Computed values

At the r2SCAN+rVV10 level, the hexagonal Bi2InRh3(10-11) surface [P63/mcm] shows a vacuum work function of 4.40 eV. At the r²SCAN level, the orthorhombic IrThSb3(100) surface [Pbcm] shows a vacuum work function of 4.45 eV. According to r²SCAN, the tetragonal PtMgH(211) surface [P4/mmm] has a vacuum work function of 4.00 eV. At the GGA-PBEsol level, the trigonal GeTe2(01-11) surface [P-3m1] shows a vacuum work function of 4.69 eV. According to r²SCAN, the tetragonal Be4Cu3Pt(100) surface [I4/mmm] has a vacuum work function of 5.10 eV. According to r2SCAN+D3, the trigonal Pt2Rh(0001) surface [P-3m1] has a vacuum work function of 5.33 eV. According to r2SCAN+rVV10, the (100) surface of TaOsAs [Pnma] has a vacuum work function of 4.26 eV. According to r²SCAN, the rhombohedral Ti4C2ON(0001) surface [R-3m] has a vacuum work function of 4.57 eV. According to r2SCAN+rVV10, the tetragonal SnSb2(100) surface [P4/mmm] has a vacuum work function of 4.24 eV. According to r²SCAN, the rhombohedral TcZr8(2-1-13) surface [R-3] has a vacuum work function of 4.09 eV. According to r²SCAN, the (10-10) surface of Nb2W2AlC3 [P63/mmc] has a vacuum work function of 3.80 eV. At the r²SCAN level, the orthorhombic Ir3VTa2Ge3(010) surface [Imm2] shows a vacuum work function of 4.36 eV.